Computed values

wolframite-type ScTaO₄ (P2/c) was studied in evGW@r²SCAN, where its calculated band gap E_g equals 6.85 eV.